{"compound": "clean (111) surface of platinum", "system": "reaction [C5H14NSi]* + HfCl4 → Cl* + [C5H14NSi]HfCl3* at a full inhibitor layer of (dimethylamino)trimethylsilane (bound by SiMe3(NMe2) → SiC5H14N* + ½ H2; 1.8 per nm²), 1.67 nm² cell", "method": "optB88-vdW//r²SCAN+rVV10", "remark": "not checked against measurements; the top may be a constrained point on the way into the layer", "TS energy relative to separated reactants [eV]": -0.27}